Computed values

cubic palladium silver telluride (Pd2AgTe) (Fm-3m); r2SCAN+rVV10; formation enthalpy: -0.19 eV atom⁻¹
monoclinic Eu2Pt2In intermetallic (C2/c); PBE; formation enthalpy: -0.92 eV atom⁻¹
Sr3Bi2Co2O9 (Imm2); r²SCAN; formation enthalpy: -1.94 eV atom⁻¹
orthorhombic Cr1 H5 N2 (Cmcm); r2SCAN+rVV10; formation enthalpy: -0.37 eV atom⁻¹
orthorhombic yttrium germanide (Y3Ge) (Cmcm); r²SCAN; formation enthalpy: -0.59 eV atom⁻¹
RbBeAs (C2/m); r2SCAN+rVV10; formation enthalpy: -0.51 eV atom⁻¹
orthorhombic cesium silver bromide (CsAg2Br3) (Cmcm); r2SCAN+rVV10; formation enthalpy: -0.96 eV atom⁻¹
orthorhombic H1 O1 Rb1 (Cmc2_1); HSE06; formation enthalpy: -1.31 eV atom⁻¹; vs experiment: H1 O1 Rb1 (P21/m): formation enthalpy -419 kJ/mol (298 K)
orthorhombic As1 Co2 H1 O5 (Pnnm); r2SCAN+U; formation enthalpy: -1.39 eV atom⁻¹
tetragonal I4 Li4 Sn1 Te1 (P4/nmm), without spin polarization; r2SCAN+rVV10; formation enthalpy: -1.12 eV atom⁻¹
Dy2SiTe (P63/mmc); r²SCAN; formation enthalpy: -1.28 eV atom⁻¹
rhombohedral indium fluoride (InF3) (R-3c); PBE0; formation enthalpy: -2.67 eV atom⁻¹; vs experiment: formation enthalpy -1189 kJ/mol
CdFeOCl3 (Cmcm); r2SCAN+U; formation enthalpy: -1.20 eV atom⁻¹
triclinic lithium manganese oxide (Li5Mn3O8) (P1); r2SCAN+U; formation enthalpy: -2.17 eV atom⁻¹
monoclinic B2 Fe1 O4 (C2); r2SCAN+U; formation enthalpy: -2.31 eV atom⁻¹
rhombohedral FeCo3Ga intermetallic (R3m); r²SCAN; formation enthalpy: -0.14 eV atom⁻¹